DFT results

| Compound | Case | Method | Ground-state spin multiplicity |
|---|---|---|---|
| gaseous V(NH2NH)Cl3 | - | ωB97M-V//ωB97X-D3(BJ) | 2 |
| gaseous Co(CF3)(CO)3⁺ | cation of: tricarbonyl(trifluoromethyl)cobalt | ωB97M-V//ωB97X-D3(BJ) | 2 |
| gaseous VEt4⁺ | rearranged, cation of: tetraethylvanadium | ωB97M-V//ωB97X-D3(BJ) | 3 |